Calculated properties

PtAu2In4 (space group P-1)
functional: DFT-r2SCAN
L* (CIELAB colour): 87
a* (CIELAB colour): -1
yellowness (b*): 2
C*: 2

Y3Mg3Rh2Ag (space group P-62m)
functional: DFT-r2SCAN
L* (CIELAB colour): 82
a* (CIELAB colour): 0.00
yellowness (b*): 0.00
C*: 0.00

Ni2IrCu (space group Cmmm)
functional: DFT-r2SCAN
L* (CIELAB colour): 86
a* (CIELAB colour): 0.00
yellowness (b*): 3
C*: 3

YScSb2 (space group P4/mmm)
functional: r²SCAN+rVV10
L* (CIELAB colour): 71
a* (CIELAB colour): 0.00
yellowness (b*): 1
C*: 1

Sc2Pd5Ag (space group Pbam)
functional: DFT-r2SCAN
L* (CIELAB colour): 82
a* (CIELAB colour): -2
yellowness (b*): -6
C*: 6

Sr2NiRh3Ga4 (space group P-4m2)
functional: DFT-r2SCAN
L* (CIELAB colour): 81
a* (CIELAB colour): 3
yellowness (b*): 2
C*: 3

Sr2IrZn (space group R3m)
functional: r²SCAN+rVV10
L* (CIELAB colour): 72
a* (CIELAB colour): 6
yellowness (b*): -6
C*: 8

Sc3Rh2Si3 (space group Cmcm)
functional: DFT-r2SCAN
L* (CIELAB colour): 73
a* (CIELAB colour): 4
yellowness (b*): -1
C*: 4